Simulation summary

With RPA@r²SCAN, we obtain for SnIr7 in Fm-3m, no. 225 (remark: doubtful: it includes the strain energy of another functional's geometry) a formation energy of -0.04 eV per atom.
With DFT (PBEsol), we obtain for Cd3Zr in Pm-3m, no. 221 a formation energy of -0.14 eV per atom.
Calculations on AuPtS2 in P2/m, no. 10 with DFT (PBEsol) yield a formation energy of -0.22 eV per atom.
With DFT-LDA, we obtain for LaN2 in Fm-3m, no. 225 a formation energy of 0.20 eV per atom.
With r²SCAN+rVV10, we obtain for Ga2B2N3As in R3m, no. 160 a formation energy of -0.50 eV per atom.
Calculations on Sc2Se3 in Immm, no. 71 with RPA@r²SCAN yield a formation energy of -1.37 eV per atom.
With DFT-LDA, we obtain for Al6Ni5Pt in Cmmm, no. 65 (remark: doubtful: it includes the strain energy of another functional's geometry) a formation energy of -0.75 eV per atom.
With PET-OMAD-S (machine-learned potential), we obtain for Zn3Au2Sc2 in C2/m, no. 12 a formation energy of -0.55 eV per atom.
With r2SCAN meta-GGA, we obtain for 1T-SnSe2 in P-3m1 (remark: doubtful: it includes the strain energy of another functional's geometry) a formation energy of -0.42 eV per atom. Experimentally, it has a formation enthalpy of -121.34 kJ/mol.
Calculations on Sn3Cu7Ni2 in P3m1, no. 156 with DFT (PBEsol) yield a formation energy of -0.03 eV per atom.
With DFT (PBEsol), we obtain for Sn3In5AuCu3 in Cm, no. 8 a formation energy of -0.08 eV per atom.
Calculations on Ba3MnBi2O9 in P-3m1 with HSE06 hybrid DFT yield a formation energy of -1.89 eV per atom.